With PBEsol, we obtain for MgZn3S2Se2 in R3m (+1% uniaxial strain along [0001], other dimensions held) (remark: without LO-TO splitting) a highest Γ-point phonon frequency of 368 cm^-1.
Calculations on antiperovskite La3InO in Pm-3m (+2.25% uniaxial strain along [110]) with r2SCAN (remark: without LO-TO splitting) yield a highest Γ-point phonon frequency of 334 cm^-1.